formula; system; method; remark; result
am-InGaZnO4; "In atom (bonded to 5 O; 2.69 Å from the defect) at interstitial H (charge +1; as a hydroxyl; nearest metals In at 2.5 Å, In at 2.7 Å, In at 2.7 Å, Ga at 2.7 Å and Ga at 2.8 Å)"; r²SCAN; "such values missed their lab check, which had only other elements; a learned potential made the glass"; "¹¹⁵In quadrupole coupling C_Q (eQV_zz/h) 163 MHz; quadrupole asymmetry parameter η 0.47"
amorphous multicomponent oxide with In, Ga and Zn cations in a mole ratio of 4:2:3; "In atom (bonded to 6 O; 3.95 Å from the defect) at interstitial H (charge +1; as a hydroxyl; nearest metals In at 2.6 Å, In at 2.6 Å, In at 2.7 Å, Ga at 2.8 Å and In at 3.0 Å)"; LAK on r2SCAN geometries; "such values missed their lab check, which had only other elements; a learned potential made the glass"; ¹¹⁵In quadrupole coupling C_Q (eQV_zz/h) -168 MHz